Computed values

a collision-limit estimate on ωB97M(2)//PBE0-D3(BJ) run on gas-phase reaction MnBr(CO)5 → Mn(CO)5 + Br (remark: not checked against measurements) finished: log10(k∞,max/s⁻¹) at 200 °C = -12.2, log10(k∞,max/s⁻¹) at 300 °C = -7.1, log10(k∞,max/s⁻¹) at 400 °C = -3.5
RPBE ΔSCF on r2SCAN+rVV10 geometries run on bare Cu(111), C atom (bonded to H, 2 C and Co; one of 5 alike) of intact adsorbed CoCp(CO)2, coverage 1.14 per nm² (remark: its lab check passed, but had no case like this) finished: C 1s binding energy (referenced to the Fermi level, calibrated to one measured line) = 284.41 eV
HSE06 on r2SCAN geometries run on amorphous oxide with a metal composition of In:Ga:Zn = 2:1:2, Zn atom (bonded to 4 O; to 5 O without the defect; 2.23 Å from the defect) at an O vacancy (charge 0; the missing O was bonded to 2 In and 2 Zn; nearest metals Zn at 1.8 Å, In at 1.9 Å, Zn at 2.2 Å, In at 2.5 Å and In at 2.9 Å) (remark: such values missed their lab check; a learned potential made the glass; it may ionize in a larger cell) finished: nuclear quadrupole coupling constant C_Q of ⁶⁷Zn = 20.9 MHz
r2SCAN+rVV10 run on a free-standing (011) film of 8 cation layers cut from monoclinic (P21/c) ZrO2, with 3 HCl taken up on each face per 38 Å² cell (remark: not checked against measurements; sensitive to the arrangement of H; the k-mesh can miss a band edge) finished: energy from the valence band maximum to the vacuum level (average of both surfaces) = 7.26 eV, E_vac − E_CBM averaged over both faces = 3.76 eV, calculated band gap Eg (counting any surface states) = 3.5 eV
ωB97M-V//ωB97X-D3(BJ) run on gas-phase dissociation YCl2(OiPr) → YCl(OiPr) + Cl (remark: not checked against measurements) finished: ΔE_diss(0 K) = 5.36 eV
DFT-r2SCAN run on amorphous In-Ga-Zn oxide (In:Ga:Zn = 1:4:1), O atom (bonded to 1 In, 1 Ga and 2 Zn; 3.78 Å from the defect) at an O vacancy holding two H (charge +2; as one H on metal and a hydroxyl; the missing O was bonded to 3 Ga; nearest metals Ga at 1.8 Å, Ga at 2.4 Å, Ga at 2.8 Å, Ga at 2.9 Å and Ga at 3.1 Å) (remark: such values missed their lab check; a learned potential made the glass) finished: ¹⁷O QCC (C_Q) = -2.97 MHz, quadrupolar asymmetry = 0.55
scalar-relativistic r2SCAN run on Cs–Pt pair (neutral atoms, isolated), lowest electronic state found finished: ε_HOMO(R = 1.5 Å) = -3.24 eV, ε_HOMO(R = 1.6 Å) = -3.33 eV, ε_HOMO(R = 1.8 Å) = -3.51 eV, ε_HOMO(R = 2 Å) = -3.73 eV, ε_HOMO(R = 2.2 Å) = -3.95 eV, ε_HOMO(R = 2.4 Å) = -4.09 eV
DFT-HSE06 run on anatase (titanium(IV) oxide), Cl_i migration, path: the lowest for long-range travel within one plane, charge +1 (remark: a rival form or path lies close; a loosely converged saddle; not checked against measurements) finished: ΔP_min, lowest principal value of the transition-state elastic dipole tensor less the orientational average of the ground-state one (P > 0 for expansion) = -9.0 eV, intermediate principal component of the activation elastic dipole, saddle point minus orientation-averaged ground state (positive if it expands the crystal) = 6.1 eV, largest principal value of the saddle-point elastic dipole tensor relative to the orientationally averaged ground-state dipole tensor (positive for lattice expansion) = 16.3 eV